Simulation summary

At the LDA on PBEsol geometries level, antisite disorder in Ni2Al3 (P-3m1) (long-range order parameter 0.50, where 1 is ordered and 0 random) (remark: the lattice partly rebuilt itself on relaxing; not fully relaxed) shows a density of states at the Fermi level of 0.36 states/(eV atom) and an E − E_perfect per atom of 0.226 eV per atom.
At the DFT (r2SCAN) level, a free-standing [100] NW (diameter 1.49 nm) of Al-Hf compound Al3Hf (I4/mmm, No. 139) (D0₂₂ phase, 40 atoms per 1D unit cell, Al30Hf10) (remark: partly reconstructed from the ideal cut; magnetic here, unlike the bulk, perhaps spuriously; functionals differ widely on its moments) shows a density of states at the Fermi level of 0.530 states/(eV atom).
According to PBEsol + non-self-consistent spin-orbit coupling on rescaled r2SCAN geometries, a free-standing [10-10] NW (diameter 0.56 nm) of rhenium (P6_3/mmc, No. 194) (periodic cell containing 8 atoms) has a density of states at the Fermi level of 1.11 states/(eV atom).
According to PBEsol on rescaled r2SCAN geometries, a freestanding 0.2-nm-thick (112)-oriented thin film of diplatinum silicide (I4/mmm, No. 139) (thickness of 1 atomic plane) has a density of states at the Fermi level of 0.434 states/(eV atom).
According to PBEsol + non-self-consistent spin-orbit coupling on rescaled r2SCAN geometries, a free-standing [100] NW (diameter 1.02 nm) of hafnium(III) nitride (Fm-3m, No. 225) (32 atoms per unit cell, composition Hf16N16) has a density of states at the Fermi level of 0.596 states/(eV atom).
At the PBEsol on rescaled r2SCAN geometries level, a free-standing 1.44 nm thick (110) film of RuSi (Pm-3m) (7 atomic layers) shows a density of states at the Fermi level of 0.273 states/(eV atom).
At the PBEsol on rescaled r2SCAN geometries level, a freestanding 0.73-nm-thick (001)-oriented thin film of hafnium disilicide (Cmcm, No. 63) (4-atomic-layer-thick film) shows a density of states at the Fermi level of 0.357 states/(eV atom).
At the DFT-PBEsol level, random substitution of aluminum by ruthenium in aluminium (Fm-3m, No. 225) (N_defects/N_sites = 5.8/100) shows a density of states at the Fermi level of 0.39 states/(eV atom).
At the RPBE on rescaled r2SCAN geometries level, a freestanding 5.06-nm-thick (110)-oriented thin film of nickel monoaluminide (Pm-3m, No. 221) (25-atomic-layer-thick film) shows a density of states at the Fermi level of 0.437 states/(eV atom).
At the LDA on PBEsol geometries level, random substitution of aluminum by zinc in copper dialuminide (I4/mcm, No. 140) (c = 11.9/100 per lattice site, or 18% relative to Al sites only) shows a density of states at the Fermi level of 0.37 states/(eV atom).
According to RPBE on rescaled r2SCAN geometries, a freestanding 1.25-nm-thick (101)-oriented thin film of iridium monosilicide (Pnma, No. 62) (atomic layers: 18, termination: Ir on Si (both surfaces), as-cut outer layer spacing: 0.21 Å) (remark: functionals differ widely on its moments) has a density of states at the Fermi level of 0.480 states/(eV atom).
According to r2SCAN on PBEsol geometries, randomly placed Zr atoms on Al sites in RuAl (Pm-3m) (2.8 per 100 lattice sites, or 6% of the Al sites) has a density of states at the Fermi level of 0.77 states/(eV atom).